Co₂RhAl₃ (P-3m1, #164) / PBE (remark: doubtful) / density of states within about 0.4 eV of the Fermi level 0.405 states/eV per atom
In5AlSb6 (Pmm2), neutral In-on-Sb antisite (site 3 of 4), 24-atom cell, from the pure elements / r²SCAN+rVV10 (remark: doubtful: it includes the strain energy of another functional's geometry) / formation energy 1.51 eV
GaAs (110) surface, t_film = 22.0 Å / r2SCAN (remark: doubtful: it includes the strain energy of another functional's geometry) / surface energy 0.72 J/m2 [measured: surface energy = 0.87 J/m² ((110) face, fracture energy, fracture experiments)]
Mn₃Sn (0001) surface (P6₃/mmc, #194), t_film = 8.5 Å / LDA / magnetic moment 1.78 μB/atom
Ba3Au2 (R-3), neutral C interstitial, 30-atom cell, Ba-rich / PET-MAD-S 1.6 (machine-learned potential) / formation energy 1.54 eV
A15 Nb₃Al, Zr substituting for Nb (Zr_Nb), dopant: Zr, 16.7% / rSCAN (remark: doubtful: the average over energy may be far from the value at the Fermi level itself, and can even change the other way) / density of states within about 0.4 eV of the Fermi level 1.232 states/eV per atom
PdTa2S4Se2 (Cm), sheet, 1 layer / PBEsol / density of states within about 0.2 eV of the Fermi level 0.149 states/eV per atom
SrCaPBr (P4/mmm), (110) surface, 12.3 Å film / HSE06 / computed band gap 1.18 eV